[DFT (r2SCAN)] MnCoRu4Sb2 in P4/mmm, 1 + 1 superlattice (remark: doubtful: it includes the strain energy of another functional's geometry): formation energy = 0.0 eV per atom
[MACE-MPA-0 (machine-learned potential)] Ba2H2O2BrCl in P3m1, 1 + 1 superlattice: formation energy = -2.2 eV per atom
[rev-vdW-DF2] SnGeS2 in Pmc21, 3 + 3 superlattice: volume = 23 Å³ per atom
[SevenNet-l3i5 (machine-learned potential)] Sr2Al2Sn3 in C2/m: elastic Debye temperature = 177.6 K